At the PBEsol level, B4 magnesium selenide shows a theoretical density of 3.280 g/cm³, a mean NN distance of 2.569 Å, a lattice parameter a of 4.219 Å, a unit cell dimension c of 6.782 Å and a d_min(Mg–any atom) of 2.569 Å. In the lab, it shows a = 4.145, c = 6.723 Å (hexagonal). In the lab, MgSe (rock salt, Fm-3m) shows a density of 4.2 g/cm³. At the PBEsol level, Al2GaN3 (I4/mmm) shows a theoretical density of 5.277 g/cm³, a mean NN distance of 2.028 Å, a lattice parameter a of 2.906 Å, a unit cell dimension c of 12.35 Å and an average nearest-neighbor distance at the 6-coordinate Al site of 2.051 Å. According to PBEsol, CsCl-type YZn (+1% biaxial strain in the (001) plane) has a theoretical density of 5.809 g/cm³, a mean NN distance of 3.060 Å, a minimum first-shell distance around Y of 3.060 Å and a longest Y bond length in the first coordination shell of 3.060 Å. According to PBEsol, NRuW (R3m) has a theoretical density of 14.47 g/cm³, a mean NN distance of 2.136 Å, a lattice parameter a of 2.863 Å, a unit cell dimension c of 14.49 Å and an average nearest-neighbor distance at the 3-coordinate Ru site of 2.233 Å. According to PBEsol, Zr3NbN4 (Cmmm) has a theoretical density of 7.665 g/cm³, a mean NN distance of 2.248 Å, a lattice parameter a of 6.372 Å, a unit-cell parameter b of 9.006 Å, a unit cell dimension c of 3.191 Å and an average nearest-neighbor distance at the 6-coordinate Nb site of 2.245 Å. At the PBEsol level, indium monophosphide (-2.25% uniaxial strain along [001]) shows a theoretical density of 4.797 g/cm³, a mean NN distance of 2.541 Å, a minimum first-shell distance around In of 2.541 Å, a longest In bond length in the first coordination shell of 2.541 Å and an average lateral strain of 0.820 %. Measurements on unstrained InP (F-43m) find a density of 4.79 g/cm³ (300 K). According to PBEsol, ordered Ga0.25Al0.75Sb (P3m1) has a theoretical density of 4.543 g/cm³, a mean NN distance of 2.661 Å, a lattice parameter a of 4.340 Å, a unit cell dimension c of 14.29 Å and an average nearest-neighbor distance at the 4-coordinate Sb site of 2.665 Å. According to PBEsol, ZnCd3Te4 (P-43m) has a theoretical density of 5.822 g/cm³, a mean NN distance of 2.708 Å, a lattice parameter a of 6.386 Å, a Cd–neighbour distance averaged over the 4 closest atoms of 2.806 Å and a Zn–neighbour distance averaged over the 4 closest atoms of 2.650 Å. At the PBEsol level, titanium(III) nitride shows a theoretical density of 5.531 g/cm³, a mean NN distance of 2.102 Å, a lattice parameter a of 4.204 Å and a Ti–neighbour distance averaged over the 6 closest atoms of 2.102 Å. In the lab, TiN (Fm-3m) shows a density of 5.43 g/cm³ (theoretical (fully dense) value) and a = 4.23 Å. At the PBEsol level, Hg2MgS3 (I-4m2) shows a theoretical density of 5.906 g/cm³, a mean NN distance of 2.498 Å, a lattice parameter a of 4.132 Å, a unit cell dimension c of 17.18 Å and an average nearest-neighbor distance at the 4-coordinate Hg site of 2.547 Å. At the PBEsol level, metallic silver (Im-3m) shows a theoretical density of 10.69 g/cm³, a mean NN distance of 2.792 Å, a lattice parameter a of 3.224 Å and a d_min(Ag–any atom) of 2.792 Å. Measurements on Ag (Fm-3m) find a density of 10.5 g/cm³ (bulk). At the PBEsol level, CsCl-type AgLi (Pm-3m) (+1% biaxial strain in the (110) plane) shows a theoretical density of 6.305 g/cm³, a mean NN distance of 2.680 Å, a minimum first-shell distance around Li of 2.680 Å, a longest Li bond length in the first coordination shell of 2.716 Å and a strain component in the direction normal to (110) of -1.010 %. Experimentally, unstrained AgLi (CsCl type, Pm-3m) has a density of 5.99 g/cm³.